Calculated properties

Task: estimate the ωB97X-D3(BJ) result for gas-phase ligand exchange between Ga(CH3)F2 and Al(CH3)3 to form Ga(CH3)2F and Al(CH3)2F.
Answer: r_Ga–C (new bond in product 1) 1.95 Å, Mayer bond order (MBO) of the newly formed Ga–C bond in the first product 1.07, q_Ga (Hirshfeld, product 1) 0.59 e, Al-F bond length in the second product (bond formed by the reaction) 1.67 Å, Al-F Mayer BO (bond formed, product 2) 1.06 and Hirshfeld charge at the Al center of the second product 0.65 e

Q: What does ωB97X-D3(BJ) give for the gas-phase proton-transfer reaction Ga(CH3)2F + HF → Ga(CH3)F2 + CH4?
A: The d(Ga-C) for the reacting bond of reactant 1 is 1.95 Å, the Ga–C Mayer bond order in the first reactant (reacting bond) is 1.07, the q_Hirshfeld(Ga) in the first reactant is 0.59 e, the d(H–F) of the reacting bond in the second reactant is 0.93 Å and the second-reactant Mayer bond order for the H–F bond that undergoes reaction is 0.97.

Task: estimate the ωB97X-D3(BJ) result for the GaH2(C2H5) + H2 → GaH3 + C2H6 TS (protolysis, gas phase) (via the spin-singlet route).
Answer: bond-breaking Ga···C distance 2.19 Å, Mayer bond order of the scissile gallium–carbon bond 0.60, H···H distance (breaking bond) 1.07 Å, H-H Mayer bond order (breaking bond) 0.39, incipient Ga–H bond distance 1.77 Å and Mayer bond order of the developing gallium–hydrogen bond 0.48

Task: estimate the ωB97X-D3(BJ) result for the gas-phase ligand exchange Ga(C2H5)(CH3)2 + Al(CH3)3 → Ga(CH3)3 + Al(C2H5)(CH3)2.
Answer: d(Ga-C) for the reacting bond of reactant 1 1.98 Å, Ga–C Mayer bond order in the first reactant (reacting bond) 0.99, q_Hirshfeld(Ga) in the first reactant 0.51 e, d(Al–C) of the reacting bond in the second reactant 1.96 Å, second-reactant Mayer bond order for the Al–C bond that undergoes reaction 1.05 and charge on the aluminum centre in the second reactant by Hirshfeld partitioning 0.59 e

Q: What does ωB97X-D3(BJ) give for the reactant complex (RC) of the protolysis Ga(CH3)2(OH)(g) + H2O(g) → Ga(CH3)(OH)2(g) + CH4(g) (calculated as a singlet)?
A: The length of the Ga–C bond that is cleaved in the reaction is 1.96 Å, the Mayer bond order of the reaction's scissile Ga–C bond is 1.05, the length of the H–O bond that is cleaved in the reaction is 0.97 Å, the Mayer bond order of the reaction's scissile H–O bond is 0.96, the r(Ga–O) for the bond made in the reaction is 2.21 Å and the Mayer bond order (MBO) of the Ga–O bond created during the reaction is 0.33.